Calculated properties

Al<sub>6</sub>Ir<sub>5</sub> (Immm), (001) surface, 6.3 Å film by r2SCAN+rVV10 -> work function 4.88 eV
AuV (P2<sub>1</sub>/m), (010) surface, 8.2 Å film by DFT (r2SCAN) -> work function 4.19 eV
Mo<sub>3</sub>Ti (Immm), (010) surface, 8.8 Å film by hybrid DFT (HSE06) -> work function 4.55 eV
Pd3Te2 (Cmcm), (110) surface, 11.1 Å film by OFR2 -> work function 4.69 eV
Mo<sub>4</sub>Ta<sub>5</sub>V (P4/mmm), (110) surface, 9.0 Å film by r2SCAN+SOC -> work function 4.72 eV
B<sub>3</sub>NTi<sub>3</sub> (Cmcm), (001) surface, 4.5 Å film by r2SCAN+D3(BJ)-ATM -> work function 3.81 eV
AsCa<sub>2</sub>PSn<sub>2</sub>, thin film exposing the (110) face, about 12 Å thick by BEEF-vdW -> work function 4.07 eV
InPd<sub>2</sub>Y<sub>2</sub>, thin film exposing the (100) face, about 8 Å thick, with Cu for the outermost Pd by DFT (LDA) -> work function 2.90 eV
PdAuIn2 (P4/mmm), (110) surface, 7.0 Å film by HSE12 (remark: doubtful) -> work function 4.51 eV
Nb4Mn5Al (P4/mmm), (110) surface, 8.6 Å film by hybrid DFT (HSE06) (remark: doubtful) -> work function 4.40 eV
RuTi<sub>2</sub> (I4/mmm), (100) surface, 7.6 Å film by hybrid DFT (HSE06) -> work function 3.36 eV
Au<sub>4</sub>RuSc<sub>5</sub> (P4/mmm), (110) surface, 9.3 Å film by DFT (r2SCAN) -> work function 3.73 eV
Ge<sub>2</sub>MoZr<sub>2</sub> (P4/mbm), (100) surface, 6.8 Å film by rev-vdW-DF2 -> work function 4.14 eV
AuIn<sub>8</sub> (I4/mmm), (100) surface, 14.7 Å film by DFT (PBEsol) -> work function 3.99 eV
Ag<sub>2</sub>BaIn<sub>4</sub>Pd (R-3m), (10-10) surface, 6.7 Å film by hybrid DFT (HSE06) -> work function 3.66 eV
Al<sub>3</sub>Pt<sub>2</sub>Rh (P4/mmm), (110) surface, 4.1 Å film by DFT (r2SCAN) -> work function 4.95 eV
Ti4Ir3 (P-1), (010) surface, 11.5 Å film by DFT (r2SCAN) -> work function 4.07 eV
Se<sub>3</sub>Sn<sub>2</sub> (R-3c), (10-11) surface, 8.7 Å film by hybrid DFT (HSE06) (remark: doubtful: this k-mesh is coarse for a metal) -> work function 5.26 eV
Al<sub>2</sub>InIr<sub>2</sub>NiTi<sub>3</sub> (Amm2), (010) surface, 6.2 Å film by DFT (r2SCAN) -> work function 4.35 eV
MgRu<sub>6</sub>V<sub>5</sub> (Immm), (001) surface, 6.3 Å film by DFT (r2SCAN) -> work function 4.91 eV
N<sub>3</sub>O<sub>2</sub>Zr<sub>8</sub> (C2/m), (110) surface, 5.5 Å film by HISS -> work function 3.10 eV
WReSe4 (Pmmn, no. 59), 2D slab, 3-layer by r2SCAN+D3(BJ) -> work function 4.27 eV
PtSn2 (P21/c), (010) surface, 9.9 Å film by DFT (PBEsol) -> work function 4.26 eV
SnTe5, (100) film, about 11 Å thick, with Se for the outermost Te by HSEsol+SOC -> work function 5.79 eV
SeTi<sub>2</sub> (C2/m), (100) surface, 6.9 Å film by r2SCAN+SOC -> work function 4.04 eV
MnPd<sub>4</sub>Ti<sub>3</sub> (P4/mmm), (110) surface, 10.9 Å film by DFT (r2SCAN) (remark: doubtful) -> work function 4.31 eV
GdAu2In (Fm-3m), (110) surface, 4.9 Å film by PBEsol+SOC -> work function 3.92 eV
Co<sub>2</sub>MnSe<sub>6</sub> (C2/m), two-dimensional crystal, 1 layer by DFT (LDA) -> work function 5.28 eV
MgNb2Ir2 (P4/mbm), (100) surface, 3.8 Å film by HSEsol -> work function 4.29 eV
Ca<sub>3</sub>In<sub>3</sub>Pt<sub>2</sub> (P-62m), (10-10) surface, 12.7 Å film by vdW-DF-cx -> work function 3.09 eV
PoTi (P6<sub>3</sub>/mmc), (10-10) surface, 9.7 Å film by DFT (PBEsol) -> work function 3.82 eV
AlSb<sub>2</sub>Sr<sub>6</sub> (P-62m), (10-10) surface, 7.5 Å film by BLYP -> work function 1.00 eV